Calculated properties

the gas-phase dissociative electron attachment e⁻ + IrCl(CO)3 → IrCl(CO)2⁻ + CO; ωB97M-V//ωB97X-D3(BJ) (remark: not checked against measurements); reaction threshold energy from thermochemistry at 0 K: -0.56 eV
ZB GaAs, Ba incorporated on the Ga sublattice, defect charge -1, Ba in a relaxed off-site position, scattering by free carriers excluded, 1e20 defects per cm³; HSE06 (partly with r2SCAN force constants) + T-matrix and Boltzmann transport (remark: the same calculation in r2SCAN missed its lab check on dopants that give free carriers; the defect's scattering is probably a little low; from a small supercell, whose images affect the defect strongly; rough, as an atom is too loosely held to be harmonic); lattice contribution to thermal conductivity at 300 K including boundary scattering with L$_{b}$ = 20 nm: 4.94 W m-1 K-1; lattice contribution to thermal conductivity at 300 K including boundary scattering with L$_{b}$ = 100 nm: 8.41 W m-1 K-1; lattice contribution to thermal conductivity at 300 K including boundary scattering with L$_{b}$ = 1000 nm: 11.4 W m-1 K-1
Ag on Ti's site in amorphous Ti42C17N41, mean over sites; RPBE on r2SCAN geometries (remark: not checked against measurements; a learned potential made the glass); ΔE$_{sub}$, reference: bulk Ag, bulk Ti: 4.51 eV
(10$\bar{1}$0) LaCl$_{3}$ surface, reaction La* + 3 Cl* + 2 NH3(g) → La vacancy + LaCl3(NH3)2(g) at a top La atom (originally bonded to 8 Cl), lateral cell area of 1.96 nm²; RPBE//r2SCAN+rVV10 (remark: not checked against measurements); energy of the overall reaction per atom removed: 0.46 eV
monoclinic β polymorph of Ga$_{2}$O$_{3}$ (C2/m) with Ga-site Ta doping (site fraction 8.33%, dopant density 3.2×10²¹/cm³), uncharged dopants in a regular array, each next to 6 oxygen atoms, r2SCAN lattice as before doping, SOC ignored; TASK on r2SCAN geometries (remark: not checked against measurements; dopant states pin the Fermi level, so the carrier count is an estimate); mean energy of the third-lowest majority-spin Ta d level in the conduction band (above the valence band edge): 6.04 eV; bottom of the third-lowest majority-spin Ta d level in the conduction band (above the valence band edge): 6.00 eV; top of the third-lowest majority-spin Ta d level in the conduction band (above the valence band edge): 6.25 eV; filling of the third-lowest majority-spin Ta d level in the conduction band: 0.0 %; share on Ta of the third-lowest majority-spin Ta d level in the conduction band: 75 %
gas-phase reaction TaF4(NHtBu) → TaF4 + NHtBu; a collision-limit estimate on ωB97M(2)//PBE0-D3(BJ) (remark: not checked against measurements); upper-bound log10 k(p→∞) at 200 °C, with k in s⁻¹: -23.6; upper-bound log10 k(p→∞) at 300 °C, with k in s⁻¹: -15.9; upper-bound log10 k(p→∞) at 400 °C, with k in s⁻¹: -10.6
SrNi2Sb2 (I4/mmm), r2SCAN structure; r2SCAN + Boltzmann transport with a constant relaxation time (remark: this method missed its lab check on Hall coefficients for a constant mean free path); initial slope dρ_H/dB of the ordinary Hall resistivity for B ∥ a at 295 K (negative if electron-like): 2.64 ×10⁻¹⁰ m³/C; 295 K low-field ordinary Hall coefficient (B along c, electrons negative, holes positive): -0.511 ×10⁻¹⁰ m³/C; direction-averaged initial slope dρ_H/dB of the ordinary Hall resistivity at 295 K (negative if electron-like): 1.59 ×10⁻¹⁰ m³/C
adsorbed B atom on CoAl(110) with mixed Al–Co termination; rev-vdW-DF2 (remark: this method missed its lab check); formation energy relative to BH$_{3}$(g) and H$_{2}$(g): -1.01 eV
gas-phase dissociation ZnMe(SiCl3)⁺ → ZnMe + SiCl3⁺; ωB97M-V//ωB97X-D3(BJ) (remark: not checked against measurements); ΔE$_{diss}$(0 K): 1.93 eV
Si(111), with one F on each top Si atom, etch step (*Si)2SiF2 + H2O(g) → (*Si)SiF2(OH) + *SiH (H2O breaking the Si-Si back bond; once the site has reacted with 1 F2), 1.15 nm² cell; RPBE//r2SCAN+rVV10 (remark: r2SCAN+rVV10 missed its lab check on barriers; a higher saddle may lie on the way; an adsorbed atom starts beneath the surface; other bonds change too; the saddle covers only a later part of the step; the saddle covers only part of the step); E$_{a}$,rev: 1.36 eV
wurtzite AlN (P63mc), Fe on Al's site, charge +1, 4 unpaired electrons, no free-carrier scattering, 1e20 defects/cm³, averaged over directions; PBEsol (partly with r2SCAN force constants) + T-matrix and Boltzmann transport (remark: the same calculation in r2SCAN missed its lab check on dopants that give free carriers; the defect's scattering is probably a little low; leaves out scattering by the defect's spin or reorientation; the force constants are rough; sensitive to a small gap between the defect's levels); lattice contribution to thermal conductivity at 300 K including boundary scattering with L$_{b}$ = 20 nm: 26.2 W m-1 K-1; lattice contribution to thermal conductivity at 300 K including boundary scattering with L$_{b}$ = 100 nm: 50.6 W m-1 K-1; lattice contribution to thermal conductivity at 300 K including boundary scattering with L$_{b}$ = 1000 nm: 79.7 W m-1 K-1
β-Si3N4 (P63/m), C on N's site, on the N site with 3 Si neighbours at a mean 1.74 Å, net spin 1 μB at charge 0 and 0 μB at charge -1, in a metastable form at charge 0; r2SCAN + one-dimensional multiphonon theory with HSE06 coupling (remark: from an extrapolated curve; other routes probably dominate; such values missed their lab check badly, and real capture can be far faster); hole capture cross-section σ$_{p}$ at 300 K via direct multiphonon emission, defect charge q = -1 before capture: 1.1e-14 cm²